DFT results

| Crystal | System | Method | Remark | Zn 1s XPS binding energy shift (initial-state approximation) referenced to the mean of all Zn sites in the defect-free film [eV] | Initial-state Zn 1s core-level shift (CLS) from the same atom's binding energy in the pristine structure [eV] |
|---|---|---|---|---|---|
| amorphous InGaZnO4 | Zn atom (bonded to 4 O; 2.42 Å from the defect) at interstitial H (charge +1; as a hydroxyl; nearest metals Zn at 2.4 Å, Ga at 2.5 Å, In at 2.8 Å, In at 2.9 Å and Zn at 2.9 Å) | r2SCAN | not checked against measurements; a learned potential made the glass; includes a lasting rearrangement of the glass; without the cell's charged background, about 0.2 eV higher per unit of positive charge; with the core hole its sign may differ | 0.20 | 0.12 |